First-principles data

Within GGA-PBEsol, SiGe5Sb8 (Pm) is found to have an electronic DOS in a window of about ±0.4 eV centered on the Fermi energy of 0.317 states/eV per atom. Within r²SCAN, Zr8Mo4CN3 (P-3m1) (at 4 GPa) is found to have an electronic DOS in a window of about ±0.4 eV centered on the Fermi energy of 0.881 states/eV per atom. Within LDA, ZrHfMo4N6 (P-3m1) is found to have an electronic DOS in a window of about ±0.4 eV centered on the Fermi energy of 0.347 states/eV per atom. Mo3P (trimolybdenum phosphide) (I-42m) was studied in GGA-PBEsol, where its electronic DOS in a window of about ±0.4 eV centered on the Fermi energy equals 0.684 states/eV per atom. CoFeGa4O8 (F-43m) (under 9 GPa pressure) was studied in GGA-PBEsol (remark: doubtful), where its electronic DOS in a window of about ±0.4 eV centered on the Fermi energy equals 0.327 states/eV per atom and its spin polarization near the Fermi level equals -98.92 %. Within rev-vdW-DF2, InGaSe2Te (P3m1) is found to have an electronic DOS in a window of about ±0.4 eV centered on the Fermi energy of 0.351 states/eV per atom. Within optB88-vdW, Sn2SSe3 (P-3m1) (fixed W2SSe3 cell) (remark: doubtful) is found to have an electronic DOS in a window of about ±0.4 eV centered on the Fermi energy of 0.624 states/eV per atom. Within GGA-PBEsol, TaNbN2 (P-6) is found to have an electronic DOS in a window of about ±0.4 eV centered on the Fermi energy of 0.133 states/eV per atom. Within r2SCAN+D3(BJ), AuCdSn2 (P-6m2) (P-6m2 ordering, 25% unlike pairs) is found to have an electronic DOS in a window of about ±0.4 eV centered on the Fermi energy of 0.410 states/eV per atom. BaSr2Ru3O9 (P4/mmm) (-0.5% biaxial strain in the (100) plane) was studied in GGA-PBEsol (remark: doubtful), where its electronic DOS in a window of about ±0.4 eV centered on the Fermi energy equals 0.590 states/eV per atom, its maximum local spin moment equals 1.208 μB and its ΔE vs. the undeformed cell equals 1.208 meV per atom. HfTi2Ta3N6 (Pmm2) (+1.5% uniaxial deformation along [001], cell otherwise fixed) was studied in PW91, where its electronic DOS in a window of about ±0.4 eV centered on the Fermi energy equals 0.424 states/eV per atom. Mg5Co9P7 (P-6) was studied in revPBE, where its electronic DOS in a window of about ±0.4 eV centered on the Fermi energy equals 0.637 states/eV per atom. GaB12C2 (R-3m) was studied in PBE+D3(BJ) (remark: doubtful: the average over energy may be far from the value at the Fermi level itself, and can even change the other way), where its electronic DOS in a window of about ±0.4 eV centered on the Fermi energy equals 0.126 states/eV per atom. Within GGA-PBEsol, Ni6AuCu2Sn3 (Immm) (+2% biaxial strain in the (100) plane, other dimensions held) is found to have an electronic DOS in a window of about ±0.4 eV centered on the Fermi energy of 0.566 states/eV per atom, a ΔE vs. the undeformed cell of 11.69 meV per atom and an average in-plane stress (tensile positive) of 6.766 GPa. Within LDA, In3Al3N4As2 (P3m1) (+1.5% equibiaxial strain in (0001)) is found to have an electronic DOS in a window of about ±0.4 eV centered on the Fermi energy of 0.062 states/eV per atom. Within LDA, W3ReSSe7 (P3m1) is found to have an electronic DOS in a window of about ±0.4 eV centered on the Fermi energy of 0.253 states/eV per atom. Within LDA, Al2B4N5As (Cm) (remark: doubtful: the cells may differ in a second way, such as a distortion that only some of them made, so their differences needn't come from the stated change) is found to have an electronic DOS in a window of about ±0.4 eV centered on the Fermi energy of 0.057 states/eV per atom. CaHf2W2S6 (P4/mmm) was studied in r²SCAN, where its electronic DOS in a window of about ±0.4 eV centered on the Fermi energy equals 0.266 states/eV per atom. Within GGA-PBEsol, Si8C3Ge5 (Cm) (-1.2% equibiaxial strain in (001)) is found to have an electronic DOS in a window of about ±0.4 eV centered on the Fermi energy of 0.178 states/eV per atom and an average in-plane stress (tensile positive) of -2.064 GPa. Within GGA-PBEsol, Zr4Co7Ge6 (Im-3m) (+1.6% biaxial strain in the (001) plane) is found to have an electronic DOS in a window of about ±0.4 eV centered on the Fermi energy of 0.513 states/eV per atom, a ΔE vs. the undeformed cell of 7.168 meV per atom and an average in-plane stress (tensile positive) of 5.114 GPa. Within PBE+D3(BJ), Sr3Co2O5Cl2 (I4/mmm) (+0.75% uniaxial strain along [110]) is found to have an electronic DOS in a window of about ±0.4 eV centered on the Fermi energy of 0.578 states/eV per atom, a spin polarization near the Fermi level of -67.47 %, a ΔE vs. the undeformed cell of 0.468 meV per atom and a uniaxial stress σ (positive in tension) of 1.210 GPa. Within GGA-PBEsol, IrCo (R-3m) (-0.5% equibiaxial strain in (0001)) is found to have an electronic DOS in a window of about ±0.4 eV centered on the Fermi energy of 1.281 states/eV per atom, a maximum local spin moment of 1.430 μB, a ΔE vs. the undeformed cell of 1.471 meV per atom and an average in-plane stress (tensile positive) of -3.697 GPa. Within PBE+U, Ni3O4 (Fd-3m) is found to have an electronic DOS in a window of about ±0.4 eV centered on the Fermi energy of 0.585 states/eV per atom. Within SCAN, AuCu5Sn4Bi2 (Cm) is found to have an electronic DOS in a window of about ±0.4 eV centered on the Fermi energy of 0.365 states/eV per atom.